{"compound": "amorphous In-Ga-Zn oxide (In:Ga:Zn = 5:1:3)", "system": "O atom (bonded to 4 In; 3.86 Å from the defect) at interstitial H (charge +1; as a hydroxyl; nearest metals In at 2.5 Å, Ga at 2.5 Å, Zn at 2.9 Å, In at 2.9 Å and In at 3.1 Å)", "method": "r²SCAN", "remark": "such values missed their lab check; a learned potential made the glass; includes a lasting rearrangement of the glass", "¹⁷O quadrupolar coupling constant C_Q [MHz]": 1.13, "asymmetry parameter η of the electric field gradient tensor": 0.48}
{"compound": "non-crystalline In–Ga–Zn oxide with [In]:[Ga]:[Zn] = 1:3:6", "system": "O atom (bonded to 2 In and 2 Zn; 2.59 Å from the defect) at an O vacancy holding one H (charge -1; as H on metal; the missing O was bonded to 1 Ga and 3 Zn; nearest metals Ga at 1.8 Å, Zn at 2.0 Å, Zn at 2.0 Å, Zn at 2.6 Å and In at 3.3 Å)", "method": "HSE06 on r2SCAN geometries", "remark": "such values missed their lab check; a learned potential made the glass; it may ionize in a larger cell; metals trap two of the electrons, and in HSE06 such forms are almost never as stable as charge +1; the sign means little, as η is near 1", "¹⁷O quadrupolar coupling constant C_Q [MHz]": 2.15}
{"compound": "amorphous In-Ga mixed oxide with a molar In-to-Ga ratio of 1:2", "system": "O atom (bonded to 3 Ga; 2.57 Å from the defect) at an O vacancy (charge +2; the missing O was bonded to 2 Ga; nearest metals Ga at 1.9 Å, Ga at 2.7 Å, Ga at 2.8 Å, In at 2.8 Å and Ga at 3.1 Å)", "method": "HSE06 on r2SCAN geometries", "remark": "such values missed their lab check; a learned potential made the glass", "¹⁷O quadrupolar coupling constant C_Q [MHz]": 6.83}
{"compound": "non-crystalline In–Ga–Zn oxide with [In]:[Ga]:[Zn] = 2:3:1", "system": "O atom (bonded to 1 In and 2 Ga; 3.65 Å from the defect) at an O vacancy holding two H (charge +2; as one H on metal and a hydroxyl; the missing O was bonded to 1 In and 2 Ga; nearest metals Ga at 1.8 Å, In at 2.2 Å, Ga at 2.5 Å, Ga at 3.4 Å and Ga at 3.8 Å)", "method": "HSE06 on r2SCAN geometries", "remark": "such values missed their lab check; a learned potential made the glass", "¹⁷O quadrupolar coupling constant C_Q [MHz]": 4.21}
{"compound": "amorphous In-Ga oxide (In:Ga = 3:1)", "system": "O atom (bonded to 4 In; 2.83 Å from the defect) at interstitial H (charge -1; as H on metal; nearest metals In at 1.9 Å, In at 2.0 Å, Ga at 2.7 Å, In at 3.2 Å and In at 3.2 Å)", "method": "r²SCAN", "remark": "such values missed their lab check; a learned potential made the glass; usually not the lowest form at this charge; includes a lasting rearrangement of the glass", "¹⁷O quadrupolar coupling constant C_Q [MHz]": -0.93, "asymmetry parameter η of the electric field gradient tensor": 0.65}
{"compound": "amorphous Ga-Zn mixed oxide with a molar Ga-to-Zn ratio of 1:2", "system": "O atom (bonded to 2 Ga and 1 Zn; 3.54 Å from the defect) at interstitial H (charge -1; as a hydroxyl; nearest metals Zn at 2.4 Å, Zn at 2.4 Å, Zn at 2.7 Å, Zn at 2.9 Å and Ga at 3.3 Å)", "method": "LAK on r2SCAN geometries", "remark": "such values missed their lab check; a learned potential made the glass; metals trap two of the electrons, and in HSE06 such forms are almost never as stable as charge +1; includes a lasting rearrangement of the glass", "¹⁷O quadrupolar coupling constant C_Q [MHz]": 5.08}
{"compound": "non-crystalline In–Ga–Zn oxide with [In]:[Ga]:[Zn] = 1:4:1", "system": "O atom (bonded to 3 Ga at 1.82 to 2.01 Å), quenched, defect-free, sample ID 7", "method": "r²SCAN", "remark": "such values missed their lab check; a learned potential made the glass", "¹⁷O quadrupolar coupling constant C_Q [MHz]": 4.97, "asymmetry parameter η of the electric field gradient tensor": 0.41}
{"compound": "amorphous In-Zn oxide (In:Zn = 5:1)", "system": "O atom (bonded to 4 In; 3.85 Å from the defect) at interstitial H (charge +1; as a hydroxyl; nearest metals Zn at 2.5 Å, In at 2.6 Å, In at 2.7 Å, In at 2.9 Å and In at 3.1 Å)", "method": "LAK on r2SCAN geometries", "remark": "such values missed their lab check; a learned potential made the glass", "¹⁷O quadrupolar coupling constant C_Q [MHz]": -1.89}
{"compound": "amorphous In-Ga-Zn oxide (In:Ga:Zn = 3:1:1)", "system": "O atom (bonded to 2 In and 1 Ga; 2.75 Å from the defect) at an O vacancy with one H 3.6 Å away (charge -1; as H on metal; the missing O was bonded to 3 In; the metals nearest to the vacant site are Ga at 1.7 Å, In at 1.7 Å, In at 2.3 Å, In at 3.1 Å and In at 3.1 Å)", "method": "HSE06 on r2SCAN geometries", "remark": "such values missed their lab check; a learned potential made the glass; it may ionize in a larger cell; metals trap two of the electrons, and in HSE06 such forms are almost never as stable as charge +1", "¹⁷O quadrupolar coupling constant C_Q [MHz]": 5.29}
{"compound": "non-crystalline In–Ga–Zn oxide with [In]:[Ga]:[Zn] = 10:1:1", "system": "O atom (bonded to 3 In and 1 Zn at 2.06 to 2.19 Å), quenched, defect-free, sample ID 5", "method": "HSE06 on r2SCAN geometries", "remark": "such values missed their lab check; a learned potential made the glass; the sign means little, as η is near 1", "¹⁷O quadrupolar coupling constant C_Q [MHz]": -2.75}
{"compound": "amorphous In-Zn mixed oxide with a molar In-to-Zn ratio of 1:2", "system": "O atom (bonded to 1 In and 3 Zn; 3.79 Å from the defect) at interstitial H (charge -1; as H on metal; nearest metals In at 1.8 Å, Zn at 1.9 Å, Zn at 2.1 Å, In at 2.9 Å and In at 2.9 Å)", "method": "HSE06 on r2SCAN geometries", "remark": "such values missed their lab check; a learned potential made the glass; usually not the lowest form at this charge", "¹⁷O quadrupolar coupling constant C_Q [MHz]": -2.98}
{"compound": "amorphous In-Ga mixed oxide with a molar In-to-Ga ratio of 2:1", "system": "O atom (bonded to 2 In and 2 Ga; 2.58 Å from the defect) at an O vacancy holding one H (charge -1; as H on metal; the missing O was bonded to 4 In; nearest metals In at 2.1 Å, In at 2.2 Å, In at 2.3 Å, In at 2.4 Å and Ga at 2.7 Å)", "method": "r²SCAN", "remark": "such values missed their lab check; a learned potential made the glass; it may ionize in a larger cell; metals trap two of the electrons, and in HSE06 such forms are almost never as stable as charge +1", "¹⁷O quadrupolar coupling constant C_Q [MHz]": 3.41, "asymmetry parameter η of the electric field gradient tensor": 0.56}
{"compound": "amorphous Ga-Zn mixed oxide with a molar Ga-to-Zn ratio of 5:1", "system": "O atom (bonded to 3 Ga; 2.90 Å from the defect) at interstitial H (charge -1; as a hydroxyl; nearest metals Ga at 2.4 Å, Ga at 2.5 Å, Ga at 2.6 Å, Ga at 2.6 Å and Ga at 2.9 Å)", "method": "r²SCAN", "remark": "such values missed their lab check; a learned potential made the glass; metals trap two of the electrons; includes a lasting rearrangement of the glass", "¹⁷O quadrupolar coupling constant C_Q [MHz]": 5.52, "asymmetry parameter η of the electric field gradient tensor": 0.49}
{"compound": "amorphous In-Zn mixed oxide with a molar In-to-Zn ratio of 1:3", "system": "O atom (bonded to 2 In and 2 Zn; 2.62 Å from the defect) at an O vacancy with one H 3.0 Å away (charge -1; as H on metal; the missing O was bonded to 1 In and 3 Zn; the metals nearest to the vacant site are Zn at 1.4 Å, Zn at 1.5 Å, In at 2.1 Å, Zn at 2.5 Å and Zn at 3.2 Å)", "method": "r²SCAN", "remark": "such values missed their lab check; a learned potential made the glass; it may ionize in a larger cell; metals trap two of the electrons, and in HSE06 such forms are almost never as stable as charge +1", "¹⁷O quadrupolar coupling constant C_Q [MHz]": 3.82, "asymmetry parameter η of the electric field gradient tensor": 0.56}
{"compound": "amorphous In-Ga-Zn oxide (In:Ga:Zn = 1:1:2)", "system": "O atom (bonded to 2 Ga and 1 Zn; 3.86 Å from the defect) at an O vacancy (charge +2; the missing O was bonded to 4 Zn; nearest metals Zn at 2.2 Å, Zn at 2.5 Å, Zn at 2.6 Å, Ga at 3.3 Å and Ga at 3.6 Å)", "method": "r²SCAN", "remark": "such values missed their lab check; a learned potential made the glass", "¹⁷O quadrupolar coupling constant C_Q [MHz]": 5.45, "asymmetry parameter η of the electric field gradient tensor": 0.47}
{"compound": "non-crystalline In–Ga–Zn oxide with [In]:[Ga]:[Zn] = 3:1:2", "system": "O atom (bonded to 3 In and 1 Zn; 2.99 Å from the defect) at an O vacancy with one H 2.3 Å away (charge -1; as H on metal; the missing O was bonded to 3 In and 1 Ga; the metals nearest to the vacant site are Ga at 1.8 Å, In at 2.1 Å, In at 2.3 Å, In at 2.7 Å and Zn at 3.0 Å)", "method": "HSE06 on r2SCAN geometries", "remark": "such values missed their lab check; a learned potential made the glass; the structure isn't a minimum in HSE06; it may ionize in a larger cell; metals trap two of the electrons, and in HSE06 such forms are almost never as stable as charge +1", "¹⁷O quadrupolar coupling constant C_Q [MHz]": -2.63}
{"compound": "amorphous Ga-Zn mixed oxide with a molar Ga-to-Zn ratio of 1:1", "system": "O atom (bonded to 2 Ga and 1 Zn; 2.76 Å from the defect) at interstitial H (charge -1; as H on metal; nearest metals Ga at 1.6 Å, Zn at 1.7 Å, Zn at 2.7 Å, Ga at 2.7 Å and Ga at 3.2 Å)", "method": "LAK on r2SCAN geometries", "remark": "such values missed their lab check; a learned potential made the glass; usually not the lowest form at this charge; includes a lasting rearrangement of the glass", "¹⁷O quadrupolar coupling constant C_Q [MHz]": 5.15}
{"compound": "a-InGaZnO4 (cooling rate 270 K/ps)", "system": "O atom (bonded to 1 In, 1 Ga and 2 Zn; 2.81 Å from the defect) at an O vacancy with one H 2.3 Å away (charge -1; as H on metal; the missing O was bonded to 2 In and 2 Zn; the metals nearest to the vacant site are Zn at 1.6 Å, In at 1.8 Å, Zn at 1.9 Å, In at 2.3 Å and Ga at 3.4 Å)", "method": "r²SCAN", "remark": "such values missed their lab check; a learned potential made the glass; it may ionize in a larger cell; metals trap two of the electrons, and in HSE06 such forms are almost never as stable as charge +1", "¹⁷O quadrupolar coupling constant C_Q [MHz]": 3.85, "asymmetry parameter η of the electric field gradient tensor": 0.34}
{"compound": "amorphous Ga-Zn mixed oxide with a molar Ga-to-Zn ratio of 1:5", "system": "O atom (neighbours Ga at 1.79 Å (which has 4 O), Zn at 1.91 Å (4 O), Zn at 1.93 Å (4 O); 2.53 Å from the defect) at interstitial H (charge -1; as H on metal; nearest metals Zn at 1.6 Å, Zn at 1.7 Å, Zn at 2.5 Å, Zn at 3.0 Å and Ga at 3.0 Å)", "method": "HSE06 on r2SCAN geometries", "remark": "such values missed their lab check; a learned potential made the glass; usually not the lowest form at this charge; includes a lasting rearrangement of the glass", "¹⁷O quadrupolar coupling constant C_Q [MHz]": 4.85, "asymmetry parameter η of the electric field gradient tensor": 0.28}
{"compound": "amorphous In-Ga mixed oxide with a molar In-to-Ga ratio of 1:1", "system": "O atom (bonded to 2 In and 1 Ga at 1.95 to 2.18 Å), quenched, defect-free, sample ID 5", "method": "r²SCAN", "remark": "such values missed their lab check; a learned potential made the glass", "¹⁷O quadrupolar coupling constant C_Q [MHz]": 1.88, "asymmetry parameter η of the electric field gradient tensor": 0.32}
{"compound": "non-crystalline In–Ga–Zn oxide with [In]:[Ga]:[Zn] = 2:1:2", "system": "O atom (bonded to 1 In, 1 Ga and 1 Zn; 3.84 Å from the defect) at an O vacancy with one H 2.2 Å away (charge -1; as H on metal; the missing O was bonded to 1 In and 3 Zn; the metals nearest to the vacant site are Zn at 1.5 Å, In at 1.9 Å, Zn at 2.4 Å, Zn at 2.5 Å and Zn at 3.7 Å)", "method": "HSE06 on r2SCAN geometries", "remark": "such values missed their lab check; a learned potential made the glass; metals trap two of the electrons, and in HSE06 such forms are almost never as stable as charge +1", "¹⁷O quadrupolar coupling constant C_Q [MHz]": 4.69}
{"compound": "amorphous Ga-Zn mixed oxide with a molar Ga-to-Zn ratio of 2:1", "system": "O atom (bonded to 2 Ga and 1 Zn; 2.75 Å from the defect) at an O vacancy (charge 0; the missing O was bonded to 2 Ga and 1 Zn; nearest metals Ga at 1.5 Å, Ga at 1.6 Å, Zn at 1.6 Å, Zn at 3.7 Å and Ga at 3.8 Å)", "method": "LAK on r2SCAN geometries", "remark": "such values missed their lab check; a learned potential made the glass", "¹⁷O quadrupolar coupling constant C_Q [MHz]": 4.92}
{"compound": "non-crystalline In–Ga–Zn oxide with [In]:[Ga]:[Zn] = 1:2:1", "system": "O atom (bonded to 1 In, 1 Ga and 1 Zn at 1.83 to 2.13 Å), quenched, defect-free, sample ID 6", "method": "r²SCAN", "remark": "such values missed their lab check; a learned potential made the glass", "¹⁷O quadrupolar coupling constant C_Q [MHz]": 4.75, "asymmetry parameter η of the electric field gradient tensor": 0.85}
{"compound": "amorphous In-Zn mixed oxide with a molar In-to-Zn ratio of 1:5", "system": "O atom (bonded to 2 In and 2 Zn; 3.91 Å from the defect) at an O vacancy (charge +2; the missing O was bonded to 4 Zn; nearest metals Zn at 2.0 Å, Zn at 2.1 Å, Zn at 2.3 Å, Zn at 2.5 Å and Zn at 3.3 Å)", "method": "HSE06 on r2SCAN geometries", "remark": "such values missed their lab check; a learned potential made the glass; includes a lasting rearrangement of the glass", "¹⁷O quadrupolar coupling constant C_Q [MHz]": 2.76}